First-principles data

crystal & space group & method & offset of the lowest direct bandgap above the fundamental bandgap (HSE06 hybrid functional with spin–orbit interaction) [eV] & E$_{g}$(HSE06) − E$_{g}$(HSE06+SOC) [eV] \\
\hline
Zr$_{3}$Te$_{2}$S$_{2}$Cl$_{4}$ & #3 & HSE06 with spin-orbit coupling & 0.05 & 0.05 \\
Th(SO4)(SeO3) & Pmn21 & HSE06 with spin-orbit coupling & 0.00 & 0.00 \\
Li9SbAs2 & I4/mmm & HSE06 with spin-orbit coupling & 0.40 & 0.14 \\
KAuS & #63 & HSE06 with spin-orbit coupling & 0.25 & 0.15 \\
NaSbSe$_{2}$ & #15 & HSE06 with spin-orbit coupling & 0.01 & 0.04 \\
Li$_{3}$Y$_{2}$As$_{2}$P & #160 & HSE06 with spin-orbit coupling & 1.18 & 0.05 \\
CsBiTe2 & R-3m & HSE06 with spin-orbit coupling & 0.14 & 0.81 \\
Bi2MgTe4 & R-3m & HSE06 with spin-orbit coupling & 0.00 & 0.94 \\
RbPbBr$_{3}$ & #62 & HSE06 with spin-orbit coupling & 0.13 & 0.50 \\
Zn$_{3}$As$_{2}$ & #137 & HSE06 with spin-orbit coupling & 0.00 & 0.08 \\
La$_{2}$PdPtBi$_{2}$ & #122 & HSE06 with spin-orbit coupling & 0.00 & 0.26 \\
LuAgS$_{2}$ & #109 & HSE06 with spin-orbit coupling & 1.30 & 0.01 \\
Sr2AsCl & R-3m & HSE06 with spin-orbit coupling & 0.11 & 0.08 \\
AcSI & #166 & HSE06 with spin-orbit coupling & 0.27 & 0.11 \\
PdGa$_{2}$S$_{4}$ & #14 & HSE06 with spin-orbit coupling & 0.10 & 0.00 \\
Sr$_{4}$Bi$_{2}$O & #107 & HSE06 with spin-orbit coupling & 0.17 & 0.56 \\
LuSBr & #59 & HSE06 with spin-orbit coupling & 0.00 & 0.10 \\